We ran DFT (r2SCAN) on Ge7C (Amm2, No. 38) and found that its D(E) averaged from about 0.2 eV below to about 0.2 eV above E_F is 0.097 states/eV per atom.
When SrCuZnGa2 (I-4m2) (on the lattice of SrAuZnGa2) is calculated with GAM, the D(E) averaged from about 0.2 eV below to about 0.2 eV above E_F is 0.508 states/eV per atom.
When Y2Ni2Te (P-6m2, No. 187) (-2% (0001) biaxial strain) is calculated with DFT (r2SCAN), the D(E) averaged from about 0.2 eV below to about 0.2 eV above E_F is 1.040 states/eV per atom, the energy difference ΔE with respect to the unstrained lattice is 8.116 meV/atom and the mean in-plane normal stress in the tension-positive convention is -2.982 GPa.
When Zr3BC3 (P4/mmm) is calculated with BLYP, the D(E) averaged from about 0.2 eV below to about 0.2 eV above E_F is 0.241 states/eV per atom.
We ran DFT (r2SCAN) on CaRhGa3 (I4mm, No. 107) and found that its D(E) averaged from about 0.2 eV below to about 0.2 eV above E_F is 0.479 states/eV per atom, its ħω_p (directional average) is 5.765 eV, its basal-plane Drude plasma energy ħω_p is 5.955 eV, its Drude plasma energy ħω_p along the c axis is 5.367 eV, its direction-averaged ρλ is 10.76 10⁻¹⁶ Ω m² and its product of resistivity and electron mean free path in the ab plane is 10.19 10⁻¹⁶ Ω m².
When FeIn (Pm-3m) is calculated with mTASK, the D(E) averaged from about 0.2 eV below to about 0.2 eV above E_F is 0.923 states/eV per atom, the average band velocity magnitude at E_F is 3.819 10⁵ m/s, the spin polarisation near the Fermi level is -79.59 % and the largest atomic spin magnetic moment is 2.871 μB.
We ran WC on TiZr2Zn3 (P4/mmm, No. 123) and found that its D(E) averaged from about 0.2 eV below to about 0.2 eV above E_F is 0.351 states/eV per atom.
We ran SCAN on RhIn2 (Fm-3m, No. 225) and found that its D(E) averaged from about 0.2 eV below to about 0.2 eV above E_F is 0.490 states/eV per atom and its average band velocity magnitude at E_F is 8.887 10⁵ m/s.
When ZrNiZnAl (P-3m1, No. 164) (at the lattice parameters of ZrNiAuAl) is calculated with HSE12s+SOC, the D(E) averaged from about 0.2 eV below to about 0.2 eV above E_F is 0.428 states/eV per atom.
When InY4Zn2Al (R-3m) is calculated with DFT (LDA), the D(E) averaged from about 0.2 eV below to about 0.2 eV above E_F is 0.677 states/eV per atom.
We ran MS2 on Hf2NbCN2 (I4mm) and found that its D(E) averaged from about 0.2 eV below to about 0.2 eV above E_F is 0.296 states/eV per atom.
When ScMoC2 (P63/mmc, No. 194) is calculated with HSE12+SOC, the D(E) averaged from about 0.2 eV below to about 0.2 eV above E_F is 0.491 states/eV per atom.
We ran WC on Rh2Pd3 (I4/mmm, No. 139) and found that its D(E) averaged from about 0.2 eV below to about 0.2 eV above E_F is 1.874 states/eV per atom.
When Cu4ZnGe2 (P4/mmm, No. 123) is calculated with DFT (r2SCAN), the D(E) averaged from about 0.2 eV below to about 0.2 eV above E_F is 0.248 states/eV per atom.
When ZrPt2S2Te4 (P3m1, No. 156) is calculated with vdW-DF3-opt1, the D(E) averaged from about 0.2 eV below to about 0.2 eV above E_F is 0.407 states/eV per atom.
When VMoSi2 (Pmm2) (on the lattice of TiMoSi2) is calculated with DFT (LDA), the D(E) averaged from about 0.2 eV below to about 0.2 eV above E_F is 0.770 states/eV per atom and the average band velocity magnitude at E_F is 4.092 10⁵ m/s.